First-principles data

DFT-LDA predicts that trigonal TiTa3Co8 in P3m1 has a formation energy of -0.3 eV atom⁻¹.

GGA-PBEsol gives MnPtNi6 in P4/mmm a density of states N(E) averaged over approximately E_F ± 0.2 eV of 1.541 states/eV per atom, a spin polarisation of the electronic states near the Fermi level of -35.42 % and a largest atomic spin magnetic moment of 3.101 μB.

optB88-vdW gives orthorhombic HfNbTi2O8 in Cmm2 a net spin moment of 0.1 μB per atom.

GGA-PBEsol gives cubic Rb2PdF6 in Fm-3m a length of lattice vector a of 8.559 Å, a density of 4.146 g/cc, a mean nearest-neighbour (NN) spacing of 2.172 Å, a distance from rubidium to the closest atom in its first coordination shell of 3.034 Å and a longest Rb–neighbour distance in the first coordination sphere of 3.034 Å. In the lab, it shows a = 8.57 Å (cubic, X-ray powder diffraction).